{"compound": "diffusion of the Al interstitial or interstitialcy along the Σ19 (331)[1-10] symmetric tilt grain boundary in diamond-cubic Si", "system": "in the +1 charge state", "method": "PBEsol", "remark": "not checked against measurements; no finite-size charge correction; not relaxed in its magnetic state", "migration barrier along the easiest direction, referenced to bulk [eV]": -0.50}